First-principles data

Within ωB97X-D3(BJ), the reactant-complex minimum on the gas-phase potential energy surface for the oxidative addition Mo(C6H6)(CO)2 + CH3CH2I → Mo(C2H5)(C6H6)I(CO)2 (singlet spin state) is found to have an entropy at 298 K and 1 bar relative to the separated reactants of -172.1 J/(mol K) and a total Hirshfeld charge on the first reactant's atoms of -0.18 e.

the gas-phase dissociation Mg(NH2)(NHtBu) → Mg(NH2) + NHtBu was studied in r2SCAN-D4//ωB97X-D3(BJ) (remark: not checked against measurements), where its bond dissociation energy at 0 K equals 3.07 eV.

the transition state of the gas-phase oxidative addition Rh(EtCp) + H2S → RhH(EtCp)(SH) (triplet path, step 2 of 2) was studied in ωB97X-D3(BJ), where its magnitude of the imaginary frequency equals 515 cm-1, its total Hirshfeld charge on the first reactant's atoms equals 0.09 e and its net spin population on the first reactant's atoms equals 1.71.

gaseous HfF4(PMe3) (name: tetrafluoro(trimethylphosphine)hafnium) was studied in binary-encounter-Bethe (BEB) theory on G0W0 levels//ωB97X-D3(BJ) (remark: not checked against measurements), where its electron-impact ionization rate coefficient (Maxwellian electrons, kT = 2 eV) equals 2e-16 m³/s, its electron-impact ionization rate coefficient (Maxwellian electrons, kT = 3 eV) equals 2.2e-15 m³/s, its electron-impact ionization rate coefficient (Maxwellian electrons, kT = 5 eV) equals 1.8e-14 m³/s and its electron-impact ionization rate coefficient (Maxwellian electrons, kT = 10 eV) equals 1.2e-13 m³/s.

Within GGA-PBEsol, O at a vacancy of Ni near Ni on Al's site in Ni5Al3 (No. 65) (replacing one 4j Al atom, with the a axis shorter than b) (remark: not checked against measurements; probably only metastable against splitting into two defects) is found to have a formation energy relative to that of off-center O on Al's site, at the 4j Al site of -0.71 eV.

Within r2SCAN+rVV10 on rescaled r2SCAN geometries, Br trapped at a vacancy of Ti in Ti2N (No. 136) (remark: not checked against measurements) is found to have a log10 of the vacancies per host atom needed to trap half of the Br (100 °C) of -48.8, a log10 of the vacancies per host atom needed to trap half of the Br (400 °C) of -27.1 and a log10 of the vacancies per host atom needed to trap half of the Br (800 °C) of -17.1.

The (Cd_Ga + Si_Ga) complex in GaN (charge +1, spin 1/2, about C1 symmetry, nucleus: Si with 4 N at 1.74 to 1.80 Å, part of the defect, 3.92 Å from the atom with the most spin) was studied in DD-PBE0 on HSE06 geometries (remark: the isotropic part lacks core polarization), where its isotropic ²⁹Si hyperfine coupling a equals 1.38 MHz and its axial ²⁹Si hyperfine coupling b (A∥ = a + 2b) equals -0.17 MHz.

CdTe (F-43m) (in uniaxial strain normal to (100), lateral lattice held) was studied in r²SCAN (remark: past the first instability in r2SCAN), where its strain energy (at 45% tensile strain) equals 760.9 meV/atom, its strain energy (at 48% tensile strain) equals 838.6 meV/atom, its strain energy (at 51% tensile strain) equals 916.4 meV/atom, its strain energy (at 54% tensile strain) equals 994.0 meV/atom and its strain energy (at 57% tensile strain) equals 1070.7 meV/atom.

single O atom adsorbed on Ru(0001) with 1.3 preadsorbed hexafluoroacetylacetonate ligands per nm² (1.59 nm² cell, hfac: hexafluoroacetylacetonate) was studied in rev-vdW-DF2 (remark: this method missed its lab check on clean surfaces; the clean surface's cell may differ in width), where its change in adsorption energy from the clean surface (positive if weaker) equals -0.07 eV.

the reactant-complex minimum on the gas-phase potential energy surface for the oxidative addition NiCl2 + CH3CH2I → Ni(C2H5)Cl2I (triplet state) was studied in ωB97M-V//ωB97X-D3(BJ) (remark: not checked against measurements), where its enthalpy at 298 K relative to the separated reactants equals -68.0 kJ/mol.

WSi2 (C11b), (114)[1-10] symmetric tilt GB, Ru on Si site (replacing Si at the most open boundary site, coverage of one solute atom per 0.82 nm²) was studied in r²SCAN (remark: not checked against measurements; the solute relaxes over 1 Å off that site), where its segregation energy from a substitutional site in bulk WSi2 (negative if bound) equals -2.59 eV.

Within transition-state theory on PBEsol, a single Mn adatom at an A step (with a square microfacet) of Hf(0001) (remark: the same calculation in r2SCAN+rVV10 missed its lab check on barriers; functionals disagree on its spin; the prefactor is assumed, and may be tenfold off) is found to have a rate per path of descending the step by a hop (25 °C) of 460000 s⁻¹, a rate per path of descending the step by a hop (100 °C) of 9.4e+06 s⁻¹, a rate per path of descending the step by a hop (250 °C) of 3e+08 s⁻¹ and a rate per path of descending the step by a hop (400 °C) of 2e+09 s⁻¹.

Within RPBE on rescaled r2SCAN geometries, a free-standing 1.1 nm thick (100) film of CuAl2 (No. 140) (11 atomic planes, both surfaces truncated at the Al plane 1.09 Å above the next Al plane, ordered array of 3.5 O adatoms per nm² on the upper surface) (remark: partly reconstructed from the ideal cut) is found to have a density of states at the Fermi level (per atom of the conductor) of 0.300 states/(eV atom).

Within rev-vdW-DF2, an ordered monolayer of the sulfonic acid C6H6O3S (R-SO3H → RSO3* + ½ H2, R = phenyl) on clean Pt(111) single-crystal surface (grafting density 5 molecules/nm², 2 per simulation cell) (remark: this kind of calculation missed its lab check; such changes were mostly too negative; includes a rearrangement of the surface) is found to have a change in work function on coating of -2.97 eV.

The (Al_C + Mg_C) complex in C (No. 227) (charge +1, spin 1, about C3v symmetry, nucleus: C with 3 C at 1.49 to 1.51 Å and 1 Mg at 1.99 Å, with the most spin, mean of 3 alike) was studied in HSE, where its principal ¹³C hyperfine value (smallest in size) equals 27.9 MHz, its principal ¹³C hyperfine value (middle in size) equals 28.3 MHz, its principal ¹³C hyperfine value (largest in size) equals 105 MHz and its core-polarization part of the isotropic ¹³C hyperfine coupling equals -29.5 MHz.

Within r2SCAN+rVV10, a polar orthorhombic Hf0.5Zr0.5O2(111) thin film (space group Pca2_1) with rhodium (111) top and bottom electrodes shorted together (6 cation planes thick, ordered alloy, fcc Rh strained to fit the film, abrupt single-domain model, polarization counted from cubic fluorite, with 1/2 O added for each outermost cation at its top interface, polarized away from the top interface, planes counted from the interface that the polarization points away from) (remark: not checked against measurements) is found to have an out-of-plane polar cation-anion offset in cation plane 1 of 0.15 Å, an out-of-plane polar cation-anion offset in cation plane 2 of 0.14 Å, an out-of-plane polar cation-anion offset in cation plane 3 of 0.15 Å, an out-of-plane polar cation-anion offset in cation plane 4 of 0.15 Å, an out-of-plane polar cation-anion offset in cation plane 5 of 0.15 Å and an out-of-plane polar cation-anion offset in cation plane 6 of 0.20 Å.

Within r²SCAN, Ti on Al's site next to Y on Al's site in wurtzite AlN (P63mc) (in its lowest form at each charge) (remark: not checked against measurements) is found to have a relaxation volume (charge 0) of 16.8 Å³, a slope of the formation energy with tensile biaxial strain in the (001) plane (charge 0) of -466 meV/%, a slope of the formation energy with tensile strain under uniaxial stress along [100] (charge 0, minimum over orientations) of -178 meV/% and a slope of the formation energy with tensile strain under uniaxial stress along [100] (charge 0, maximum over orientations) of -161 meV/%.

Within HSE, a W_Ba center in rhombohedral BaTiO3 (remark: a charge may not be stable) is found to have a zero phonon line (hole capture at charge +3) of 2.98 eV, a relaxation energy (hole capture at charge +3) of 0.95 eV, a mean phonon energy (hole capture at charge +3) of 73 meV, a lower bound on the Huang Rhys factor (hole capture at charge +3) of 13.0, a classical barrier to nonradiative capture (hole capture at charge +3) of 1.09 eV and an emission peak if radiative (hole capture at charge +3) of 2.03 eV.

a regular As-As bond with added O near the interface of Al2O3 on As-terminated In0.5Ga0.5As(001) (1.2 Å into the In0.5Ga0.5As from interface 1, the upper As-terminated (001) face of In0.5Ga0.5As against Al2O3) was studied in r²SCAN (remark: one site in one model; includes a wider rearrangement of the stack; not checked against measurements), where its binding energy (positive if bound) relative to a free O atom (charge 0 before and after) equals 5.19 eV.

Within LC-ωPBE-D3(BJ)/SMD//B3LYP-D4, water-induced Si–Si bond scission in the SiF3-SiH2OH cluster model of silicon in aqueous solution (3 additional explicit water molecules, pure water, associative mechanism) (remark: this method missed its lab check) is found to have a Gibbs energy of the reactant complex relative to the separated reactants (25 °C) of 17.2 kJ/mol, a Gibbs energy of the first transition state relative to the separated reactants (Si-O forms and H transfer, 25 °C) of 32.7 kJ/mol, a Gibbs energy of the first intermediate relative to the separated reactants (adduct, 25 °C) of 5.2 kJ/mol, a Gibbs energy of the second transition state relative to the separated reactants (Si-Si breaks, 25 °C) of 106.5 kJ/mol, a Gibbs energy of the second intermediate relative to the separated reactants (with the bond broken and a new group on the center, 25 °C) of 81.7 kJ/mol and a Gibbs energy of the third transition state relative to the separated reactants (2 H transfers, 25 °C) of 105.9 kJ/mol.

CH2CO on Al/Ru-terminated RuAl(110) was studied in detailed balance with unit sticking on rev-vdW-DF2 (remark: this method missed its lab check on binding energies; some starts fell apart, so it may be short-lived), where its log10 of the desorption rate constant in s⁻¹ (200 °C) equals -4.2, its log10 of the desorption rate constant in s⁻¹ (300 °C) equals -0.4 and its log10 of the desorption rate constant in s⁻¹ (400 °C) equals 2.3.

an unsupported w-AlN(10-10) film (P6_3mc, 6 cation layers) (3×2, bare, 1 Sc for Al per cell (92 Å²), dopants in the cation layer just beneath the outermost one) was studied in r2SCAN on r2SCAN+rVV10 geometries (remark: the same calculation in r2SCAN+rVV10 missed its lab check), where its segregation energy from the film's middle (negative if favorable) equals -0.143 eV per Sc.

the reaction Si3H8* → SiH3SiH2SiH2* + H* on Si-terminated tetragonal MoSi2(112) precovered with 4.0 N(CH3)2 per nm² (simulation cell of 1.24 nm² in the surface plane) was studied in r2SCAN+rVV10//rev-vdW-DF2 (remark: the same calculation in rev-vdW-DF2 missed its lab check on clean surfaces' barriers; it binds differently on the clean surface), where its energy of the transition state less that on the clean surface, both relative to the gas equals 0.56 eV.

Within HISS + one-dimensional multiphonon theory with HSE06 coupling, a Ga_Sn center in rutile SnO2 (No. 136) (net magnetization 2 μB (q = +1), 1 μB (q = 0), metastable geometry for q = 0) (remark: such values missed their lab check badly, and real capture can be far faster) is found to have a direct multiphonon capture cross-section at 300 K (hole capture at charge 0) of 8.6e-15 cm².